crystal; symmetry; case; theory; remark; calculated largest eigenvalue gap in the neighborhood of the Fermi level [eV]
KAgRuCl6; P312; neutral native Ag interstitial, 27 atoms per supercell; r²SCAN; doubtful; 1.186